{"compound": "La,F-codoped polar orthorhombic Hf0.5Zr0.5O2 (Pca2₁) with La on 3.12% of cation sites and F on 1.56% of anion sites", "system": "0 GPa, Zr16Hf15LaO63F quasirandom supercell, single configuration", "method": "PBEsol", "εr^S (static, mean)": 24.7, "clamped static relative permittivity along a (long axis)": 21.5, "low-frequency dielectric constant along [010], clamped cell": 27.1, "εc at fixed strain (static, polar axis)": 25.5}
{"compound": "tetragonal (P42/nmc) HfO2 with N on 3.12% of the anion sites and F on 3.12% of the anion sites", "system": "Hf32O60N2F2 periodic cell, no epitaxial constraint, relaxed lattice", "method": "r2SCAN+rVV10", "remark": "this method missed its lab check; the tetragonal cell is distorted, and is tetragonal only on average", "εr^S (static, mean)": 28.2, "lowest principal static κ at fixed strain": 19.1, "intermediate principal static dielectric constant at constant strain": 31.2, "highest principal static k value at fixed strain": 34.2}
{"compound": "monoclinic (P21/c) HfO2 with uncompensated vacancies on 3.12% of the O sites", "system": "clamped to the polar phase's (001) plane at -2% biaxial strain, in its own lowest orientation, Hf32O62 cell", "method": "LDA", "remark": "not checked against measurements", "εr^S (static, mean)": 17.2, "out-of-plane static permittivity at fixed strain, long axis along the film normal and twofold axis in plane": 14.5, "average high-frequency dielectric constant ε∞": 5.60, "lowest principal static κ at fixed strain": 14.3, "intermediate principal static dielectric constant at constant strain": 18.1, "highest principal static k value at fixed strain": 19.2}
{"compound": "ZrO2, polar orthorhombic Pca21 structure, O sublattice 4.69% vacant with no charge compensation", "system": "Zr32O61 periodic cell, no epitaxial constraint, relaxed lattice", "method": "PBEsol", "remark": "not checked against measurements", "εr^S (static, mean)": 26.2, "average high-frequency dielectric constant ε∞": 6.38, "clamped static relative permittivity along a (long axis)": 23.4, "low-frequency dielectric constant along [010], clamped cell": 28.3, "εc at fixed strain (static, polar axis)": 26.9}
{"compound": "Si-doped m-ZrO2 (space group P21/c), 3.12 cat.% Si, with uncompensated O vacancies at 1.56% of O sites", "system": "0 GPa, Zr31SiO63 quasirandom supercell, single configuration", "method": "LDA", "remark": "not checked against measurements", "εr^S (static, mean)": 19.2, "average high-frequency dielectric constant ε∞": 5.52, "lowest principal static κ at fixed strain": 15.9, "intermediate principal static dielectric constant at constant strain": 19.8, "highest principal static k value at fixed strain": 21.9}
{"compound": "tetragonal (P42/nmc) Hf0.5Zr0.5O2 with Er on 6.25% of the cation sites and compensating vacancies on 1.56% of the O sites", "system": "clamped to the polar phase's (111) plane at +2% biaxial strain, in its own lowest orientation, one quasi-random Hf15Zr15Er2O63 cell", "method": "r2SCAN", "remark": "the same calculation in r2SCAN+rVV10 missed its lab check; the tetragonal cell is distorted, and is tetragonal only on average; functionals disagree widely", "εr^S (static, mean)": 35.1, "static permittivity normal to the film at fixed strain, with its fourfold axis at about 55° to the film's normal": 29.6, "lowest principal static κ at fixed strain": 20.0, "intermediate principal static dielectric constant at constant strain": 36.4, "highest principal static k value at fixed strain": 48.7}
{"compound": "polar Pca2₁ ZrO2 containing Ba on 3.12% of cation sites together with compensating O-site vacancies on 1.56% of O sites", "system": "0 GPa, Zr31BaO63 quasirandom supercell, single configuration", "method": "r2SCAN+rVV10", "εr^S (static, mean)": 25.3, "clamped static relative permittivity along a (long axis)": 21.9, "low-frequency dielectric constant along [010], clamped cell": 26.4, "εc at fixed strain (static, polar axis)": 27.7}
{"compound": "polar orthorhombic (Pca21) Hf0.5Zr0.5O2 with Ca on 3.12% of the cation sites and compensating vacancies on 1.56% of the O sites", "system": "(001) film at +1% biaxial strain, one quasi-random Zr16Hf15CaO63 cell", "method": "LDA", "remark": "not checked against measurements", "εr^S (static, mean)": 23.7, "εzz^S (static, z along the film normal)": 24.6, "average high-frequency dielectric constant ε∞": 5.26, "clamped static relative permittivity along a (long axis)": 20.8, "low-frequency dielectric constant along [010], clamped cell": 25.8, "εc at fixed strain (static, polar axis)": 24.6}
{"compound": "monoclinic (P21/c) ZrO2 with Ba on 6.25% of the cation sites and compensating vacancies on 3.12% of the O sites", "system": "clamped to the polar phase's (001) plane at 0% biaxial strain, in its own lowest orientation, one quasi-random Zr30Ba2O62 cell", "method": "r2SCAN", "remark": "not checked against measurements", "εr^S (static, mean)": 21.0, "out-of-plane static permittivity at fixed strain, long axis along the film normal and twofold axis in plane": 18.1, "average high-frequency dielectric constant ε∞": 4.83, "lowest principal static κ at fixed strain": 17.4, "intermediate principal static dielectric constant at constant strain": 22.4, "highest principal static k value at fixed strain": 23.1}
{"compound": "P42/nmc tetragonal ZrO2, Ba on 3.12% of cation sites, compensating O vacancies on 1.56% of O sites", "system": "in-plane lattice fixed to the polar phase's (111) plane at -3% biaxial strain, most stable orientation of this phase, one Zr31BaO63 special quasirandom structure", "method": "LDA", "remark": "the same calculation in r2SCAN+rVV10 missed its lab check; the tetragonal cell is distorted, and is tetragonal only on average", "εr^S (static, mean)": 37.4, "static permittivity normal to the film at fixed strain, with its fourfold axis at about 55° to the film's normal": 49.9, "lowest principal static κ at fixed strain": 18.9, "intermediate principal static dielectric constant at constant strain": 30.1, "highest principal static k value at fixed strain": 63.2}
{"compound": "tetragonal (P42/nmc) ZrO2 with Si on 12.5% of the cation sites", "system": "stress-free, one quasi-random Zr28Si4O64 cell", "method": "HSE06", "remark": "the same calculation in r2SCAN+rVV10 missed its lab check; the tetragonal cell is distorted, and is tetragonal only on average", "εr^S (static, mean)": 27.4, "lowest principal static κ at fixed strain": 18.9, "intermediate principal static dielectric constant at constant strain": 30.8, "highest principal static k value at fixed strain": 32.6}
{"compound": "monoclinic (P21/c) ZrO2 with N on 3.12% of the anion sites and compensating vacancies on 1.56% of the O sites", "system": "stress-free, Zr32O61N2 cell", "method": "LDA", "εr^S (static, mean)": 19.5, "lowest principal static κ at fixed strain": 16.4, "intermediate principal static dielectric constant at constant strain": 20.4, "highest principal static k value at fixed strain": 21.6}
{"compound": "Y-doped t-HfO2 (P42/nmc, 6.25% cation substitution, 1.56% of O sites vacant for charge compensation, dopants filling successive cation planes normal to the polar-phase c axis)", "system": "Hf30Y2O63 periodic cell, no epitaxial constraint, relaxed lattice", "method": "HSE06", "remark": "the same calculation in r2SCAN+rVV10 missed its lab check; the tetragonal cell is distorted, and is tetragonal only on average; the cell is held, and may deform if free", "εr^S (static, mean)": 45.0, "lowest principal static κ at fixed strain": 22.3, "intermediate principal static dielectric constant at constant strain": 41.6, "highest principal static k value at fixed strain": 71.0}
{"compound": "ZrO2 in the monoclinic P21/c structure, Al content 6.25% of cation sites, oxygen-vacancy content 1.56% compensating and 1.56% uncompensated, per oxygen site", "system": "0 GPa, Zr30Al2O62 quasirandom supercell, single configuration", "method": "HSE06", "remark": "not checked against measurements", "εr^S (static, mean)": 18.5, "average high-frequency dielectric constant ε∞": 4.56, "lowest principal static κ at fixed strain": 15.8, "intermediate principal static dielectric constant at constant strain": 18.9, "highest principal static k value at fixed strain": 20.8}
{"compound": "barium-doped HfO2, monoclinic P21/c polymorph, 9.38% cation-site substitution, 4.69% of O sites vacant as compensation", "system": "0 GPa, Hf29Ba3O61 quasirandom supercell, single configuration", "method": "r2SCAN", "εr^S (static, mean)": 19.0, "lowest principal static κ at fixed strain": 16.0, "intermediate principal static dielectric constant at constant strain": 19.7, "highest principal static k value at fixed strain": 21.4}
{"compound": "defective monoclinic ZrO2 (P21/c) containing non-charge-compensated O vacancies, 1.56% of O sites", "system": "pseudomorphic to the polar phase's (001) plane biaxially strained by +2%, adopting its own minimum-energy orientation, Zr32O63 cell", "method": "LDA", "remark": "not checked against measurements", "εr^S (static, mean)": 19.3, "εzz(0) at fixed strain, z along the film normal, long and twofold axes perpendicular to z": 22.1, "average high-frequency dielectric constant ε∞": 5.49, "lowest principal static κ at fixed strain": 16.2, "intermediate principal static dielectric constant at constant strain": 19.6, "highest principal static k value at fixed strain": 22.1}
{"compound": "polar Pca2₁ ZrO2 containing Cd on 6.25% of cation sites together with compensating O-site vacancies on 3.12% of O sites", "system": "0 GPa, Zr30Cd2O62 quasirandom supercell, single configuration", "method": "HSE06", "εr^S (static, mean)": 24.4, "clamped static relative permittivity along a (long axis)": 21.1, "low-frequency dielectric constant along [010], clamped cell": 25.3, "εc at fixed strain (static, polar axis)": 26.6}
{"compound": "tetragonal HfO2:Mg,Ta (P42/nmc, 6.25% Mg and 12.5% Ta relative to all cations)", "system": "0 GPa, Hf26Ta4Mg2O64 quasirandom supercell, single configuration", "method": "HSE06", "remark": "the same calculation in r2SCAN+rVV10 missed its lab check; the tetragonal cell is distorted, and is tetragonal only on average; functionals disagree widely", "εr^S (static, mean)": 27.4, "lowest principal static κ at fixed strain": 19.0, "intermediate principal static dielectric constant at constant strain": 30.1, "highest principal static k value at fixed strain": 33.1}
{"compound": "polar Pca2₁ ZrO2 containing Ga on 6.25% of cation sites together with compensating O-site vacancies on 1.56% of O sites", "system": "film orientation (001), -2% biaxial strain, Zr30Ga2O63 simulation cell, one quasi-random structure", "method": "LDA", "remark": "not checked against measurements", "εr^S (static, mean)": 26.9, "εzz^S (static, z along the film normal)": 35.0, "average high-frequency dielectric constant ε∞": 5.43, "clamped static relative permittivity along a (long axis)": 20.3, "low-frequency dielectric constant along [010], clamped cell": 25.6, "εc at fixed strain (static, polar axis)": 35.0}
{"compound": "polar orthorhombic (Pca21) ZrO2 with N on 3.12% of the anion sites and H on 3.12% of the anion sites", "system": "stress-free, Zr32O60N2H2 cell", "method": "LDA", "εr^S (static, mean)": 24.4, "clamped static relative permittivity along a (long axis)": 21.3, "low-frequency dielectric constant along [010], clamped cell": 25.6, "εc at fixed strain (static, polar axis)": 26.4}
{"compound": "iron-doped ZrO2, monoclinic P21/c polymorph, 12.5% cation-site substitution, 3.12% of O sites vacant as compensation", "system": "0 GPa, Zr28Fe4O62 quasirandom supercell, single configuration", "method": "HSE06", "εr^S (static, mean)": 20.4, "lowest principal static κ at fixed strain": 17.4, "intermediate principal static dielectric constant at constant strain": 21.2, "highest principal static k value at fixed strain": 22.5}
{"compound": "tetragonal P42/nmc Hf0.5Zr0.5O2 with N occupying 6.25% of anion sites and compensating V_O on 3.12% of O sites", "system": "0 GPa, Hf16Zr16O58N4 quasirandom supercell, single configuration", "method": "HSE06", "remark": "the same calculation in r2SCAN+rVV10 missed its lab check; the tetragonal cell is distorted, and is tetragonal only on average; the cell is held, and may deform if free", "εr^S (static, mean)": 38.1, "lowest principal static κ at fixed strain": 22.3, "intermediate principal static dielectric constant at constant strain": 44.3, "highest principal static k value at fixed strain": 47.6}
{"compound": "polar Pca2₁ ZrO2 with cation-site fractions of 3.12% Sr and 3.12% W", "system": "0 GPa, Zr30SrWO64 quasirandom supercell, single configuration", "method": "LDA", "εr^S (static, mean)": 25.6, "clamped static relative permittivity along a (long axis)": 22.1, "low-frequency dielectric constant along [010], clamped cell": 27.8, "εc at fixed strain (static, polar axis)": 26.8}
{"compound": "monoclinic HfO2 (P21/c) alloyed with Ce at 6.25% of the metal sites", "system": "in-plane lattice fixed to the polar phase's (001) plane at 0% biaxial strain, most stable orientation of this phase, one Hf30Ce2O64 special quasirandom structure", "method": "r2SCAN", "remark": "not checked against measurements", "εr^S (static, mean)": 18.6, "out-of-plane static permittivity at fixed strain, long axis along the film normal and twofold axis in plane": 15.9, "average high-frequency dielectric constant ε∞": 4.71, "lowest principal static κ at fixed strain": 15.5, "intermediate principal static dielectric constant at constant strain": 19.9, "highest principal static k value at fixed strain": 20.5}
{"compound": "polar orthorhombic (Pca21) Hf0.5Zr0.5O2 with Co on 3.12% of the cation sites and compensating vacancies on 1.56% of the O sites", "system": "stress-free, one quasi-random Zr16Hf15CoO63 cell", "method": "r2SCAN+rVV10", "εr^S (static, mean)": 22.9, "clamped static relative permittivity along a (long axis)": 20.0, "low-frequency dielectric constant along [010], clamped cell": 24.2, "εc at fixed strain (static, polar axis)": 24.6}
{"compound": "polar Pca2₁ Hf0.5Zr0.5O2 containing Gd on 12.5% of cation sites together with compensating O-site vacancies on 3.12% of O sites", "system": "film orientation (111), +2% biaxial strain, Hf14Zr14Gd4O62 simulation cell, one quasi-random structure", "method": "PBEsol", "remark": "not checked against measurements; the polar phase is strongly distorted; linear only in small fields", "εr^S (static, mean)": 38.5, "εzz^S (static, z along the film normal)": 35.5, "clamped static relative permittivity along a (long axis)": 25.6, "low-frequency dielectric constant along [010], clamped cell": 32.4, "εc at fixed strain (static, polar axis)": 57.4}
{"compound": "tetragonal ZrO2:La,Nb (P42/nmc, 6.25% La and 6.25% Nb relative to all cations)", "system": "0 GPa, Zr28La2Nb2O64 quasirandom supercell, single configuration", "method": "r2SCAN+rVV10", "remark": "this method missed its lab check", "εr^S (static, mean)": 44.9, "lowest principal static κ at fixed strain": 21.6, "intermediate principal static dielectric constant at constant strain": 53.4, "highest principal static k value at fixed strain": 59.9}
{"compound": "polar Pca2₁ HfO2 with cation-site fractions of 6.25% La and 6.25% Ta", "system": "film orientation (001), -2% biaxial strain, Hf28La2Ta2O64 simulation cell, one quasi-random structure", "method": "PBEsol", "remark": "not checked against measurements", "εr^S (static, mean)": 22.7, "εzz^S (static, z along the film normal)": 23.6, "average high-frequency dielectric constant ε∞": 5.22, "clamped static relative permittivity along a (long axis)": 19.9, "low-frequency dielectric constant along [010], clamped cell": 24.5, "εc at fixed strain (static, polar axis)": 23.6}
{"compound": "polar Pca2₁ HfO2 containing Cd on 3.12% of cation sites together with compensating O-site vacancies on 1.56% of O sites", "system": "0 GPa, Hf31CdO63 quasirandom supercell, single configuration", "method": "r2SCAN+rVV10", "εr^S (static, mean)": 20.8, "clamped static relative permittivity along a (long axis)": 18.7, "low-frequency dielectric constant along [010], clamped cell": 22.1, "εc at fixed strain (static, polar axis)": 21.5}
{"compound": "tetragonal (P42/nmc) ZrO2 with Sc on 6.25% of the cation sites and compensating vacancies on 1.56% of the O sites", "system": "clamped to the polar phase's (111) plane at -1% biaxial strain, in its own lowest orientation, one quasi-random Zr30Sc2O63 cell", "method": "r2SCAN+rVV10", "remark": "this method missed its lab check", "εr^S (static, mean)": 45.8, "static permittivity normal to the film at fixed strain, with its fourfold axis at about 55° to the film's normal": 56.6, "lowest principal static κ at fixed strain": 19.4, "intermediate principal static dielectric constant at constant strain": 43.9, "highest principal static k value at fixed strain": 74.1}
{"compound": "polar Pca2₁ Hf0.5Zr0.5O2 containing La on 6.25% of cation sites together with compensating O-site vacancies on 1.56% of O sites", "system": "film orientation (001), -3% biaxial strain, Hf15Zr15La2O63 simulation cell, one quasi-random structure", "method": "PBEsol", "remark": "not checked against measurements", "εr^S (static, mean)": 23.4, "εzz^S (static, z along the film normal)": 26.2, "average high-frequency dielectric constant ε∞": 5.33, "clamped static relative permittivity along a (long axis)": 20.4, "low-frequency dielectric constant along [010], clamped cell": 23.7, "εc at fixed strain (static, polar axis)": 26.2}
{"compound": "polar Pca2₁ HfO2 containing Sr on 6.25% of cation sites together with compensating O-site vacancies on 3.12% of O sites", "system": "film orientation (111), -2% biaxial strain, Hf30Sr2O62 simulation cell, one quasi-random structure", "method": "r2SCAN", "remark": "not checked against measurements", "εr^S (static, mean)": 21.8, "εzz^S (static, z along the film normal)": 24.6, "average high-frequency dielectric constant ε∞": 4.60, "clamped static relative permittivity along a (long axis)": 19.2, "low-frequency dielectric constant along [010], clamped cell": 21.5, "εc at fixed strain (static, polar axis)": 24.7}